First-principles data

At the ωB97X-D3(BJ) level, the transition state of the gas-phase protolysis WH2Cp2 + CH3SH → WH(CH3S)Cp2 + H2 (on the singlet surface) shows a W-H distance (breaking bond) of 2.28 Å, a W-H Mayer bond order (breaking bond) of 0.17, a H-S distance (breaking bond) of 2.19 Å, a H-S Mayer bond order (breaking bond) of 0.05, a W-S distance (forming bond) of 3.24 Å and a W-S Mayer bond order (forming bond) of 0.48.
According to ωB97X-D3(BJ), WBr5 + AlH(CH3)2 → WHBr4 + Al(CH3)2Br (gas-phase ligand exchange) has a W-H distance (new bond in the first product) of 1.67 Å, a W-H Mayer bond order (new bond in the first product) of 0.91, a Hirshfeld charge on the W in the first product of 0.38 e, a Al-Br distance (new bond in the second product) of 2.27 Å, a Al-Br Mayer bond order (new bond in the second product) of 1.12 and a Hirshfeld charge on the Al in the second product of 0.55 e.
According to ωB97X-D3(BJ), the gas-phase reaction WH3F3 + H2 → WH4F2 + HF has a W-H distance (new bond in the first product) of 1.68 Å, a W-H Mayer bond order (new bond in the first product) of 0.91, a Hirshfeld charge on the W in the first product of 0.62 e, a H-F distance (new bond in the second product) of 0.93 Å and a H-F Mayer bond order (new bond in the second product) of 0.97.